DFT results

According to PBE0-D3(BJ)/SMD//B3LYP-D4, Si(OSiH3)(SiH3)2-H + H2O (aq, H3PO4-assisted), Si-H bond cleavage (native oxide of Si cluster) (3 further explicit waters, etchant at 1 mol/L, associative path) (remark: this method missed its lab check; in ωB97M-V/SMD it lies below a neighboring minimum, so is no barrier from that side) has a Gibbs energy of the second transition state relative to the separated reactants (2 H transfers, 25 °C) of 78.1 kJ/mol. At the BEEF-vdW + harmonic transition-state theory on rescaled rev-vdW-DF2 geometries and vibrations level, outward diffusion of C at the stepped Ru(10-15) surface (1.0 C atoms/nm², from its most stable site 2.15 to 4.3 Å deep to that up to 2.15 Å deep) (remark: the same calculation in rev-vdW-DF2 missed its lab check) shows a log10 of the rate constant in s⁻¹ (200 °C) of -3.1, a log10 of the rate constant in s⁻¹ (300 °C) of -0.3 and a log10 of the rate constant in s⁻¹ (400 °C) of 1.7. According to rev-vdW-DF2, bond scission in SiH2I2* yielding SiHI2* + H* on Si-terminated TaSi2(10-12) after adsorption of an additional 11.8 Si atoms nm⁻² (1.53 nm² cell) (remark: this method missed its lab check on clean surfaces' barriers; it binds differently on the clean surface; the clean surface's value is doubtful) has an energy of the transition state less that on the clean surface, both relative to the gas of 0.90 eV. At the HSE06 + one-dimensional multiphonon theory level, a nearest-neighbor Mg_Si–Si_N pair in β-trisilicon tetranitride (on the N site with 3 Si neighbours at a mean 1.73 Å, net spin 0 μB at charge +1 and 1 μB at charge 0) (remark: other routes probably dominate; such values missed their lab check badly, and real capture can be far faster) shows a direct multiphonon capture cross-section at 450 K (hole capture at charge 0) of 6.6e-24 cm², a direct multiphonon capture coefficient at 300 K (hole capture at charge 0) of 1.6e-17 cm³/s and an activation energy of the capture cross-section near 300 K (hole capture at charge 0) of 0.08 eV.